Relaxed structures from a DFT study of Ag on Zn's site next to N on O's site in ZnO (P63mc)

They can include metastable forms, forms that only their symmetry keeps from distorting, and reference structures, such as a clean host or a free molecule. Many lattices were held, and may come from another functional. Learned potentials proposed many of the starting structures, and made any amorphous part.

A supercell with the defect (1 Ag, 1 N, 69 O and 69 Zn atoms, net moment 2 μB), relaxed in HSE06:
140
Lattice="0 11.2078 -5.2115 8.0885 -8.4059 -5.2115 -8.0885 -8.4059 -5.2115" pbc="T T T"
O 0.003 -9.33 -13.664
O -0.024 -3.728 -13.64
Zn -0.007 -7.47 -13.026
Zn -1.631 -4.68 -13.021
Zn 1.614 -4.65 -13.05
Zn -3.221 -1.89 -13.031
Zn -0.002 -1.86 -13.027
Zn 3.235 -1.861 -13.027
O -1.616 -10.263 -11.052
O 1.619 -10.283 -11.053
O -3.228 -7.473 -11.068
O 0.006 -7.474 -11.056
O 3.232 -7.474 -11.055
O 1.617 -4.67 -11.07
O -3.231 -1.872 -11.054
O 0.002 -1.869 -11.05
O 3.234 -1.87 -11.05
O -4.846 0.931 -11.06
O -1.611 0.929 -11.057
O 1.619 0.926 -11.054
O 4.85 0.93 -11.057
O -0.017 -13.068 -11.042
O -1.622 -4.674 -11.048
Zn -0.09 -14.93 -10.412
Zn 1.616 -12.154 -10.428
Zn -1.634 -12.128 -10.428
Zn 0.006 -9.341 -10.427
Zn -1.616 -6.543 -10.424
Zn 1.619 -6.532 -10.43
Zn -3.239 -3.741 -10.417
Zn 0 -3.741 -10.434
Zn 3.235 -3.741 -10.434
Zn -4.845 -0.95 -10.427
Zn -1.615 -0.937 -10.43
Zn 1.618 -0.937 -10.421
Zn 4.851 -0.936 -10.43
Zn -6.462 1.785 -10.396
Zn -3.221 1.866 -10.431
Zn 0.006 1.863 -10.427
Zn 3.232 1.863 -10.427
Zn 6.46 1.87 -10.431
O -4.699 -6.454 -8.493
O -1.576 -6.535 -8.452
O 1.619 -6.533 -8.456
O 4.813 -6.535 -8.451
O 0.003 -3.736 -8.458
O 3.231 -3.736 -8.457
O -4.856 -0.925 -8.451
O -1.617 -0.925 -8.455
O 4.851 -0.924 -8.456
O -3.237 1.866 -8.454
O 6.474 1.866 -8.454
O -1.618 4.656 -8.451
O 1.616 4.667 -8.453
O 4.851 4.657 -8.451
O -1.619 -12.142 -8.448
O 1.617 -12.148 -8.448
O -3.228 -9.345 -8.45
O 0.007 -9.344 -8.449
O 3.229 -9.345 -8.448
O -6.471 -3.728 -8.44
O -3.219 -3.705 -8.443
O 6.453 -3.703 -8.444
O 1.617 -0.931 -8.443
O -6.47 1.872 -8.449
O 0.004 1.868 -8.449
O 3.231 1.868 -8.448
O -4.833 4.675 -8.429
Zn -4.817 -10.324 -7.836
Zn -1.609 -10.275 -7.824
Zn 1.618 -10.282 -7.82
Zn 4.846 -10.276 -7.824
Zn -3.192 -7.472 -7.829
Zn 0.019 -7.478 -7.821
Zn 3.219 -7.478 -7.821
Zn -1.616 -4.669 -7.83
Zn 1.618 -4.668 -7.826
Zn 4.852 -4.669 -7.83
Zn -4.84 -4.646 -7.816
Zn -6.471 -1.863 -7.82
Zn -0.006 -1.871 -7.837
Zn 3.241 -1.871 -7.837
Zn -3.231 -1.849 -7.817
Zn 6.466 -1.848 -7.818
Zn -4.844 0.935 -7.812
Zn -1.614 0.938 -7.826
Zn 1.617 0.935 -7.814
Zn 4.851 0.938 -7.828
Zn -3.224 3.724 -7.808
Zn 0.004 3.735 -7.822
Zn 3.229 3.736 -7.824
Zn -1.634 6.516 -7.82
Zn 1.616 6.532 -7.825
O -0.016 -1.875 -5.861
O 3.249 -1.874 -5.861
O -1.625 0.931 -5.855
O 0.002 3.748 -5.851
O 3.232 3.749 -5.852
O -3.188 -7.48 -5.846
O 0.014 -7.481 -5.844
O 3.219 -7.48 -5.843
O 6.419 -7.477 -5.843
O -4.844 -4.677 -5.83
O -1.618 -4.671 -5.848
O 1.616 -4.668 -5.847
O 4.849 -4.669 -5.848
O -3.239 -1.863 -5.839
O 1.617 0.935 -5.83
O -3.231 3.732 -5.836
O -1.621 6.537 -5.843
O 1.617 6.545 -5.842
O 0.002 9.345 -5.847
N -6.482 -7.402 -5.683
Zn 1.616 -0.95 -5.264
Zn -4.765 -6.537 -5.193
Zn -1.585 -6.532 -5.216
Zn 1.616 -6.532 -5.215
Zn 4.818 -6.531 -5.216
Zn -3.226 -3.728 -5.217
Zn -0.001 -3.735 -5.22
Zn 3.232 -3.735 -5.221
Zn -4.858 -0.935 -5.214
Zn -1.617 -0.928 -5.218
Zn 4.851 -0.927 -5.22
Zn -3.234 1.863 -5.21
Zn -0.009 1.876 -5.213
Zn 3.244 1.877 -5.222
Zn -1.614 4.667 -5.205
Zn 1.616 4.67 -5.209
Zn -0.007 7.461 -5.217
O 1.619 -1.151 -3.314
O -0.148 1.951 -3.274
O -0.018 -3.778 -3.241
O 3.252 -3.781 -3.243
O -3.237 -3.737 -3.237
O -1.625 -0.94 -3.237
Zn -0.034 -1.915 -2.622
Zn -1.655 0.935 -2.615
Zn -0.015 3.758 -2.605
Ag 1.639 0.827 -2.484

A supercell with the defect (1 Ag, 1 N, 69 O and 69 Zn atoms), relaxed in HSE06:
140
Lattice="0 11.2078 -5.2115 8.0885 -8.4059 -5.2115 -8.0885 -8.4059 -5.2115" pbc="T T T"
N 0.052 -9.291 -13.694
O 0.002 -3.734 -13.654
Zn -0.026 -7.449 -12.973
Zn 1.61 -4.674 -13.025
Zn -1.622 -4.648 -13.023
Zn -3.241 -1.86 -13.014
Zn 0.006 -1.871 -13.011
Zn 3.229 -1.88 -13.049
O 0.008 -13.089 -11.051
O 3.23 -7.477 -11.052
O 3.215 -1.877 -11.074
O -1.619 0.935 -11.058
O 4.853 0.958 -11.073
O 1.626 -10.281 -11.025
O -3.234 -7.461 -11.045
O 0.003 -7.448 -11.003
O -1.62 -4.66 -11.043
O 1.617 -4.664 -11.047
O -3.251 -1.864 -11.035
O -0.005 -1.867 -11.035
O -4.87 0.923 -11.034
O 1.628 0.934 -11.036
O -1.588 -10.259 -10.841
Zn 4.827 -0.919 -10.488
Zn 0.004 -14.955 -10.422
Zn -1.598 -12.156 -10.393
Zn 1.617 -12.152 -10.416
Zn 0.038 -9.313 -10.364
Zn -1.626 -6.523 -10.403
Zn 1.633 -6.522 -10.407
Zn -3.238 -3.731 -10.416
Zn 0.001 -3.733 -10.417
Zn 3.242 -3.733 -10.431
Zn -4.879 -0.946 -10.421
Zn -1.626 -0.926 -10.43
Zn 1.615 -0.933 -10.42
Zn -6.494 1.847 -10.415
Zn -3.24 1.856 -10.436
Zn -0.001 1.869 -10.44
Zn 3.24 1.88 -10.418
Zn 6.471 1.866 -10.418
O 4.851 -6.565 -8.451
O 6.504 -3.909 -8.532
O 4.713 -0.811 -8.534
O -3.256 1.848 -8.455
O -0.013 1.864 -8.459
O -4.866 4.658 -8.453
O -1.628 4.657 -8.451
O 1.612 4.686 -8.455
O -1.614 -12.154 -8.409
O 1.614 -12.142 -8.44
O -3.245 -9.332 -8.406
O 0.029 -9.319 -8.388
O 3.237 -9.342 -8.446
O -4.849 -6.545 -8.443
O -1.616 -6.53 -8.427
O 1.631 -6.521 -8.431
O -6.462 -3.751 -8.442
O -3.234 -3.736 -8.436
O 0.007 -3.734 -8.439
O 3.258 -3.723 -8.448
O -4.884 -0.95 -8.436
O -1.637 -0.935 -8.447
O 1.593 -0.928 -8.444
O -6.496 1.86 -8.432
O 3.208 1.913 -8.443
O 6.465 1.891 -8.434
O 4.852 4.684 -8.444
Ag 6.492 -1.83 -7.853
Zn -1.627 6.529 -7.853
Zn -4.854 -10.282 -7.802
Zn -1.606 -10.268 -7.838
Zn 1.635 -10.281 -7.799
Zn 4.859 -10.269 -7.835
Zn -3.23 -7.466 -7.803
Zn 3.234 -7.481 -7.813
Zn 0.011 -7.447 -7.802
Zn -4.844 -4.682 -7.817
Zn -1.612 -4.661 -7.811
Zn 1.635 -4.652 -7.817
Zn 4.861 -4.697 -7.828
Zn -6.47 -1.904 -7.782
Zn -3.248 -1.867 -7.82
Zn -0.018 -1.863 -7.823
Zn 3.213 -1.852 -7.823
Zn -4.871 0.926 -7.818
Zn -1.626 0.936 -7.827
Zn 1.61 0.944 -7.827
Zn 4.825 0.995 -7.811
Zn -3.248 3.719 -7.842
Zn 0.004 3.732 -7.846
Zn 3.226 3.769 -7.812
Zn 1.615 6.548 -7.835
O -3.256 3.716 -5.867
O 0.017 3.719 -5.87
O -1.648 6.517 -5.874
O 1.605 6.529 -5.862
O -0.014 9.324 -5.851
O -6.473 -7.495 -5.836
O -3.237 -7.476 -5.827
O 0.007 -7.46 -5.825
O 3.242 -7.461 -5.837
O 6.474 -7.474 -5.84
O -4.853 -4.679 -5.838
O -1.614 -4.669 -5.833
O 1.635 -4.654 -5.84
O 4.872 -4.664 -5.847
O -3.233 -1.869 -5.842
O 0.006 -1.868 -5.845
O 3.255 -1.857 -5.846
O -1.616 0.932 -5.848
O 1.625 0.928 -5.846
O 3.236 3.742 -5.832
Zn -1.621 4.632 -5.27
Zn -4.861 -6.55 -5.218
Zn -1.619 -6.54 -5.216
Zn 1.628 -6.524 -5.219
Zn 4.861 -6.532 -5.213
Zn -3.237 -3.737 -5.221
Zn 0.009 -3.734 -5.221
Zn 3.258 -3.724 -5.218
Zn -4.844 -0.933 -5.208
Zn -1.61 -0.934 -5.222
Zn 1.625 -0.937 -5.219
Zn 4.854 -0.914 -5.177
Zn -3.234 1.858 -5.218
Zn 0.005 1.86 -5.22
Zn 3.229 1.873 -5.212
Zn 1.609 4.669 -5.215
Zn -0.035 7.44 -5.247
O -3.246 -3.736 -3.242
O -0.008 -3.739 -3.243
O 3.239 -3.734 -3.238
O 1.623 -0.958 -3.24
O -1.612 -0.94 -3.246
O 0.024 1.82 -3.242
Zn -0.002 -1.873 -2.615
Zn -1.611 0.924 -2.611
Zn 1.636 0.902 -2.605
Zn 0.027 3.682 -2.608
